Calculated properties

[DFT-LDA] CaIrO3 (P6322), at 4 GPa: density of states within about 0.2 eV of the Fermi level = 0.516 states/eV per atom
[GGA-PBEsol] RbTlZn2Bi2 (P-3m1, no. 164): volume = 31.7 Å³/atom
[PET-MAD-S 1.6 (machine-learned potential)] NaZnP (P-6m2, no. 187): elastic constant C44 = 8.09 GPa, Poisson's ratio (Hill average) = 0.261
[GGA-PBEsol] SrHfO3 (Cmcm), +1% uniaxial strain along [100]: hole mass (harmonic mean over directions) = 2.358 m_e, energy relative to the unstrained cell = 0.415 meV/atom, uniaxial stress, positive in tension = 0.787 GPa
[r²SCAN] Ti2Ru3Ni2Al3 (P4mm, no. 99): energy of formation = -0.75 eV/atom
[HSE] Hf7AlC2N2 (Pmm2), +3% biaxial strain in the (001) plane, other dimensions held: density of states within about 0.4 eV of the Fermi level = 0.356 states/eV per atom
[PBEsol+D3] CuO2F (C2221): calculated band gap = 0.00 eV
[PBE0] LiSc2BiO6 (R3), R3 order with 25% unlike pairs (remark: doubtful: it includes the strain energy of another functional's geometry): energy relative to the R3 order with 100% unlike pairs = -13.16 meV/atom
[TASK] Rb3CoH6 (Fm-3m, no. 225), under biaxial strain of -1.2% in the (111) plane: onset of strong absorption (10 per μm) = 5.304 eV, reflectance at 589 nm = 7.392 %, refractive index at 589 nm = 1.747, extinction coefficient at 589 nm = 0.000, refractive index at 193 nm = 1.329, extinction coefficient at 193 nm = 1.622
[optB88-vdW] CrSn2 (P6222, no. 180), under biaxial strain of -1.5% in the (0001) plane: net moment = 0.78 μB/atom
[GGA-PBEsol] SrCa4MgSe6 (C2/m, no. 12): energy of formation = -1.89 eV/atom
[r²SCAN] Ba7Y3C2 (Cmmm): density of states within about 0.4 eV of the Fermi level = 1.400 states/eV per atom
[r²SCAN] Ni2Ag2In5Bi (P3m1), +3% biaxial strain in the (0001) plane: density of states within about 0.2 eV of the Fermi level = 0.414 states/eV per atom, energy relative to the unstrained cell = 12.01 meV/atom, mean in-plane stress, positive in tension = 2.940 GPa
[GGA-PBEsol] magnesium hexafluorostannate (R-3, no. 148): volume = 13.8 Å³/atom
[HISS] TiFe4Ir (F-43m, no. 216), spin-parallel state: largest spin moment on one atom = 3.017 μB
[HSE12s] Al5Sb4As (R-3m, no. 166): calculated band gap = 0.00 eV